Ni₃SnTeO₈ [Fdd2, orthorhombic] | PBE+U | volume: 12.1 Å³/atom